Crystal	Space group	Case	Method	Remark	Result
Zn5Cd2S6Se	R3m	-	r2SCAN	-	length of lattice vector a 3.913 Å; cell parameter along the c axis 68.22 Å
Ga3In4Sb7	Cm	neutral antisite Sb on the Ga sublattice (Sb_Ga) (site 1 of 3), supercell of 42 atoms	LDA	doubtful	cell spin magnetic moment 0.444 Bohr magnetons; largest single-site spin moment (m_max) 0.119 Bohr magnetons
Li2YBiTe4	P2/m	neutral Te interstitial, 32-atom cell	r2SCAN	-	maximum host-atom displacement Δr_max 1.887 Å
Ag2AuSr	R3m	(11-20) surface plane, 7.0 Å slab	MS0	-	electronic DOS in a window of about ±0.2 eV centered on the Fermi energy 0.357 states/eV per atom
La4PS3	I4/mmm	-	r2SCAN	-	electronic DOS in a window of about ±0.4 eV centered on the Fermi energy 0.473 states/eV per atom; VRH shear modulus G 45.91 GPa; Hill-averaged Young's modulus 116.1 GPa; elastic stiffness c11 195.8 GPa; elastic stiffness c12 25.63 GPa; elastic stiffness c13 25.90 GPa
RhMo5Nb6	Immm	(001) surface plane, 6.8 Å slab	PBEsol	-	electronic DOS in a window of about ±0.2 eV centered on the Fermi energy 1.219 states/eV per atom
GaSc17B36	R-3m	-	r2SCAN	-	length of lattice vector a 9.395 Å; cell parameter along the c axis 21.17 Å
Cu3AgO4	Fmmm	-	PBEsol	-	speed of sound (longitudinal, polycrystalline) 5.232 km/s; vt (polycrystal) 1.774 km/s; Debye temperature (elastic) 265.9 K
Sn2Ni	Pnma	(010) surface plane, 6.0 Å slab	r2SCAN+rVV10	doubtful	electronic DOS in a window of about ±0.2 eV centered on the Fermi energy 0.646 states/eV per atom
Pb3Sn2S2Se3	R3m	Br substituting for S (next to 6 Pb), 12.5% Br	r2SCAN	-	length of lattice vector a 4.293 Å; cell parameter along the c axis 52.66 Å; mean distance between the dopant and its 6 nearest neighbours 3.187 Å; relative change in mean atomic volume 1.999 %
potassium tetraoxoruthenate(VII)	I41/a	(001) surface plane, 12.6 Å slab	PBEsol	-	work function φ 4.9 eV
ZnAg4Sc5	P4/mmm	(101) surface plane, 13.2 Å slab	PBEsol	-	electronic DOS in a window of about ±0.2 eV centered on the Fermi energy 1.075 states/eV per atom
ordered In0.25Al0.75N	Pm	C-for-N substitution (C_N) (site 2 of 8), 1/16 substitution	r2SCAN	-	length of lattice vector a 7.564 Å; cell parameter along the b axis 3.220 Å; cell parameter along the c axis 7.679 Å; mean distance between the dopant and its 4 nearest neighbours 2.046 Å; relative change in mean atomic volume 1.028 %
VCsCl6	C2/m	(010) surface plane, 17.2 Å slab	HSE03	-	electron affinity χ 6.1 eV
Cd3Zn3S4Te2	P3m1	neutral Te-on-S antisite (site 2 of 4), 36-atom cell	r2SCAN	-	computed largest gap near EF 0.950 eV; computed ε(lowest unoccupied) − ε(highest occupied) 0.950 eV
Zr2TaMoC4	P2/m	-	PBEsol	-	electronic DOS in a window of about ±0.4 eV centered on the Fermi energy 0.326 states/eV per atom
AlGa4As2Sb3	Cm	neutral antisite Ga on the Sb sublattice (Ga_Sb) (site 2 of 3), vs. pure elements, 30 atoms/cell	LAK	doubtful: it includes the strain energy of another functional's geometry	E_form 1.4 eV
AuNi3La2As4	P-4m2	neutral La vacancy (V_La), supercell of 30 atoms	r2SCAN	-	average displacement of first-nearest-neighbor atoms away from the defect site -0.023 Å; maximum host-atom displacement Δr_max 0.143 Å
K3OBr	P4/mbm	(100) surface, 10.9 Å film	r2SCAN+D3(BJ)-ATM	-	electron affinity χ 0.6 eV
BiZr6Sb	Pm-3	Cd-for-Bi substitution (Cd_Bi), 1/4 substitution	r2SCAN	-	electronic DOS in a window of about ±0.4 eV centered on the Fermi energy 1.217 states/eV per atom
H2MnOCl2	Pnma	N-for-O substitution (N_O), 1/8 substitution	r2SCAN	-	cell spin magnetic moment 39 Bohr magnetons; largest single-site spin moment (m_max) 4.362 Bohr magnetons
Ni5Rh2Ir	I4/mmm	-	PBEsol	-	length of lattice vector a 5.156 Å; cell parameter along the c axis 7.086 Å
ZnRh2B	P21/m	neutral B vacancy (V_B), supercell of 32 atoms	HSE06	-	electronic DOS in a window of about ±0.4 eV centered on the Fermi energy 0.306 states/eV per atom
Ti3Zr3SiAs2	P-62m	(10-10) surface plane, 6.0 Å slab	LDA	-	work function φ 3.8 eV
hafnium disilicide	-	(0001) film, approximately 11 Å thick, with V on the outermost Hf sites	HSE06	doubtful	work function φ 3.9 eV
MnCrFe2	Immm	-	AM05	-	electronic DOS in a window of about ±0.4 eV centered on the Fermi energy 1.212 states/eV per atom; spin polarization P close to the Fermi level 41.54 %; largest single-site spin moment (m_max) 2.189 Bohr magnetons
Fe2TiZrH2	C2/m	-	AM05	doubtful: it includes the strain energy of another functional's geometry	E_mix (ref. TiFeH and ZrFeH, both Pmma) 19.81 meV per atom
Mg3Sc4Hf	P4/mmm	-	HSE06	-	electronic DOS in a window of about ±0.4 eV centered on the Fermi energy 0.697 states/eV per atom
Co4Ba3Ge4	I-43m	neutral antisite Co on the Ge sublattice (Co_Ge), supercell of 33 atoms	PBEsol	-	electronic DOS in a window of about ±0.4 eV centered on the Fermi energy 0.819 states/eV per atom; spin polarization P close to the Fermi level -5.51 %; cell spin magnetic moment 3.016 Bohr magnetons; largest single-site spin moment (m_max) 1.559 Bohr magnetons
ordered ZnS0.25Se0.75	P3m1	-	HISS	-	computed Eg (direct) 2.910 eV
NbZr5HfN7	R3m	neutral Zr vacancy (V_Zr) (site 2 of 5), vs. pure elements, 42 atoms/cell	r2SCAN	-	E_form 2.4 eV
Rb2H2Te	C2/c	-	PBEsol	-	Debye temperature (elastic) 122.0 K